Computed values

When Si–N bond cleavage in the silicon nitride cluster model Si(NHSiH₃)₂F-NHSiH₃ by HF with H₃PO₄ in aqueous solution (3 further explicit waters, etchant at 1 mol/L, its parts already together, associative path) is calculated with PBE0-D3(BJ)/SMD//B3LYP-D4 (remark: this method missed its lab check), the ΔG(INT4) vs. separated reactants (adduct, 25 °C) is 3.5 kJ mol⁻¹ and the G_rel of the 5th intermediate (adduct, T = 25 °C, referenced to separated reactants) is -43.2 kJ mol⁻¹.
When the attack of HF₂⁻ on SiF₃-OGa(OH)₂(H₂O) (a cluster representing gallium silicate) that breaks the Si–O bond in water (3 further explicit waters, etchant at 1 mol/L, associative path) is calculated with ωB97M-V/C-PCM//B3LYP-D4 (remark: this method missed its lab check; includes the metal's uptake of water; the metal may hold too few waters; forms with a further bridge, which can be much lower, were left out), the ΔG(INT4) vs. separated reactants (adduct, 25 °C) is -22.1 kJ mol⁻¹, the G_rel of the 5th TS (Si-O bond scission, T = 25 °C, referenced to separated reactants) is -21.6 kJ mol⁻¹ and the ΔG(separated reactants → product complex) at 25 °C is -25.6 kJ mol⁻¹.